Simulation summary

Crystal & Case & Functional & Remark & Mean H-O ICOHP for added H bonded to 1 O [eV] & Mean ICOBI per H–O bond, added H with 1 O neighbors \\
\hline
initially bare rutile SnO2(110), after adsorbing 7.0 HF per nm² & 1.29 nm² cell & r²SCAN+rVV10 & from a provisional projection; sensitive to the slab's thickness & -9.09 & 0.71 \\